Computed values

Crystal  Symmetry  Theory  Energy relative to the I-4 phase [meV per atom]
SnZnCu2S4  #112  r2SCAN+SOC  0.99